Simulation summary

GeSiO4 [Cm], Cm configuration, 25% heteroatomic pairs; MACE-MPA-0 (machine-learned potential); enthalpy of formation: -2.37 eV/atom
Ba2HfPbO6 [P4/mmm]; DFT-PBEsol; enthalpy of formation: -2.65 eV/atom
TaNb2N3 [P-3m1]; DFT-PBEsol; enthalpy of formation: -1.17 eV/atom
Pb2ZrTiO6 [P4/mbm]; SevenNet-0+D3(BJ) (machine-learned potential); enthalpy of formation: -2.44 eV/atom
Sr2HfSnO6 [Fm-3m]; DFT-PBEsol; enthalpy of formation: -2.85 eV/atom
TiTaNbCo9 [P4mm]; DFT-PBEsol (remark: doubtful: it includes the strain energy of another functional's geometry); enthalpy of formation: -0.24 eV/atom
GeBiSb3Te7 [P3m1]; DFT-PBE (remark: doubtful: it includes the strain energy of another functional's geometry); enthalpy of formation: -0.14 eV/atom
Ge3Si [Cm]; PW91 (remark: doubtful: it includes the strain energy of another functional's geometry); enthalpy of formation: 0.02 eV/atom
Cu3S2Se [P3m1]; DFT-PBE; enthalpy of formation: -0.17 eV/atom
InGaSbAs [R3m]; revPBE; enthalpy of formation: -0.16 eV/atom
AlGa3As4 [Cc]; PET-OMAD-S (machine-learned potential); enthalpy of formation: -0.34 eV/atom
SnGePb6 [P-42m]; DFT-PBE; enthalpy of formation: 0.24 eV/atom
ScVCl6 [P-31m]; PBE+D3(BJ); enthalpy of formation: -1.74 eV/atom
PdPtGeSi [P4mm]; SevenNet-l3i5 (machine-learned potential) (remark: doubtful: it relaxed to a cell whose proportions differ from the given one's by over 8%); enthalpy of formation: -0.43 eV/atom
SrFeNbO5 [C2/c]; PBE+U; enthalpy of formation: -2.77 eV/atom
Ti2WMoSi4 [Pmm2]; MACE-MPA-0 (machine-learned potential) (remark: doubtful: it relaxed to a cell whose proportions differ from the given one's by over 8%); enthalpy of formation: -0.29 eV/atom
Sr3Ti2HfO9 [P4/mmm]; DFT (LDA); enthalpy of formation: -3.83 eV/atom
Mn3Zn2Al [P4/mmm]; DFT-PBE; enthalpy of formation: -0.06 eV/atom
Y2CdS4 [I-42d]; DFT-PBE; enthalpy of formation: -1.63 eV/atom
TiMoSe2Te2 [Pm]; DFT-PBE (remark: doubtful: it includes the strain energy of another functional's geometry); enthalpy of formation: -0.54 eV/atom
Ba8As4OH2 [I4/mmm]; MACE-MPA-0 (machine-learned potential); enthalpy of formation: -1.16 eV/atom
Si5GeN8 [Pm]; SevenNet-0 (machine-learned potential); enthalpy of formation: -0.97 eV/atom
In6N5Sb [Cm]; PET-MAD-S 1.6 (machine-learned potential); enthalpy of formation: 0.06 eV/atom
MgCdZn4O6 [Cm]; DFT (r2SCAN); enthalpy of formation: -1.75 eV/atom
Mo3SnS8 [P-6m2]; rev-vdW-DF2; enthalpy of formation: -0.75 eV/atom
HfTa2NbC4 [I4/mmm]; DFT-PBEsol; enthalpy of formation: -0.77 eV/atom
LiGaO2 [P4/mmm]; MS2 (remark: doubtful: it includes the strain energy of another functional's geometry); enthalpy of formation: -1.85 eV/atom
CrH2 [Fm-3m]; DFT-PBEsol (remark: not the ground state); enthalpy of formation: -0.03 eV/atom
TaW2Mo2C5 [P-6m2], P-6m2 configuration, 13% heteroatomic pairs; revPBE (remark: doubtful: it includes the strain energy of another functional's geometry); enthalpy of formation: -0.20 eV/atom
WC-type NbN; DFT-PBEsol (remark: doubtful: it includes the strain energy of another functional's geometry); enthalpy of formation: -1.36 eV/atom [observed: NbN (phase not stated): formation enthalpy = -237.42 kJ/mol (298 K)]
Ta3CN2 [R32]; DFT (LDA) (remark: doubtful); enthalpy of formation: -1.16 eV/atom
Sc2GaAl3N6 [Cm]; DFT (LDA) (remark: doubtful: it includes the strain energy of another functional's geometry); enthalpy of formation: -1.54 eV/atom